Within HSE06, an O atom (bonded to 2 Si at 1.61 to 1.62 Å with an angle of 142°; 4.8 Å from the defect's centre; 1.1 Å into the amorphous SiO2 from the Si0.75Ge0.25/SiO2 interface at the channel's upper face) at a Si vacancy with added 3 H (charge +1; 2.9 Å into the Si0.75Ge0.25 from the Si0.75Ge0.25/SiO2 interface at the channel's upper face) in a stack of HfO2/SiO2 on Si0.75Ge0.25(001) strained to Si (remark: one small model of the interface; the alloy is an ordered stand-in) is found to have an intrinsic-atomic-orbital (IAO) charge of O (ground state) of -0.90 e.
Within HSE06, an O atom (bonded to 2 Si at 1.63 Å with an angle of 135°; 4.0 Å from the defect's centre; 4.5 Å into the amorphous SiO2 from the other interface) at interstitial H (charge +1; 6.7 Å into the amorphous SiO2 from the interface) in a stack of monoclinic HfO2(001) film on an amorphous SiO2 substrate (remark: one small model of the interface) is found to have an intrinsic-atomic-orbital (IAO) charge of O (ground state) of -0.91 e.